Calculated properties

Compound & Space group & System & Functional & Remark & Result \\
\hline
Al3 As5 In3 P1 & R3 & point defect Si$_{\mathrm{Al}}$ (site 3 of 3), substitution level 1/6 & DFT (LDA) & - & computed widest gap near the Fermi level 0.369 eV; computed gap between filled and empty levels 0.000 eV \\
Cr2 V3 & I4/mmm & - & DFT (r2SCAN) & - & lattice constant a 2.912 Å; lattice constant c 14.59 Å; density 6.891 g/cm³; mean distance to the nearest neighbour 2.492 Å; shortest distance between two atoms 2.484 Å \\
Hf1 Nb1 Pd1 Ti1 (110) surface & P4mm & d$_{slab}$ = 4.6 Å & hybrid DFT (HSE06) & - & work function 3.9 eV \\
KAuCl2 & C2/m & (100) surface, 12.2 Å film & HISS & - & computed smallest direct gap 5.783 eV \\
Hg10 S1 Se1 Te8 & P1 & point defect Bi$_{\mathrm{Te}}$ (site 7 of 8), substitution level 1/16 & DFT (LDA) & doubtful: it includes the strain energy of another functional's geometry & substitution energy 1.0 eV \\
Fr2 Li1 Na1 Te2 & P$\bar{4}$m2 & - & DFT-PBEsol & - & energy of mixing from FrNaTe and FrLiTe in the P4/nmm structure 18.13 meV/atom \\
titanite-type CaGe$_{2}$O$_{5}$ & C2/c & - & hybrid DFT (HSE06) & - & computed widest gap near the Fermi level 4.627 eV; computed gap between filled and empty levels 4.627 eV \\
Al4 Pt4 Sr3 & I$\bar{4}$2m & point defect Zn$_{\mathrm{Al}}$, substitution level 1/12 & DFT (r2SCAN) & - & density of states within about 0.4 eV of the Fermi level 0.421 states/eV per atom \\